DFT results

r²SCAN+rVV10 run on Tl2PbPo2 (R-3m) finished: energy separation between the two highest valence bands = 0.60 eV
r²SCAN+rVV10 run on Rb2CaCdSb2 (Ibam) finished: energy separation between the two highest valence bands = 0.01 eV
r²SCAN+rVV10 run on RbTmZnTe3 (Cmcm) finished: energy separation between the two highest valence bands = 0.11 eV
r²SCAN+rVV10 run on C21H17AsO (P2_1) finished: energy separation between the two highest valence bands = 0.00 eV
r2SCAN meta-GGA run on disilver carbonate (Ag2CO3) (P31c) finished: energy separation between the two highest valence bands = 0.31 eV
r2SCAN meta-GGA run on dithulium trisulfide (Tm2S3) (Ia-3) finished: energy separation between the two highest valence bands = 0.00 eV
r2SCAN meta-GGA run on Pb2O3 (P21/c) finished: energy separation between the two highest valence bands = 0.09 eV
r²SCAN+rVV10 run on K2SCl4 (I4/mmm) finished: energy separation between the two highest valence bands = 0.70 eV
r²SCAN+rVV10 run on Cs2KAsBr6 (Fm-3m) finished: energy separation between the two highest valence bands = 0.34 eV
r2SCAN meta-GGA run on Ba2ThHfO6 (I4/m) finished: energy separation between the two highest valence bands = 0.00 eV
r2SCAN meta-GGA run on SrZnGe2O6 (C2/c) finished: energy separation between the two highest valence bands = 0.00 eV
r2SCAN meta-GGA run on K5TlF6 (C2/m) finished: energy separation between the two highest valence bands = 1.50 eV
r²SCAN+rVV10 run on Cs3InBi2 (Ibam) finished: energy separation between the two highest valence bands = 0.03 eV
r2SCAN meta-GGA run on Na3AuH4 (Pmn2_1) finished: energy separation between the two highest valence bands = 0.30 eV
r2SCAN meta-GGA run on Ca3Rh(CN)3 (P6_3/m) finished: energy separation between the two highest valence bands = 0.00 eV
r2SCAN meta-GGA run on Cs3Ag2PdF9 (P-3m1) finished: energy separation between the two highest valence bands = 0.00 eV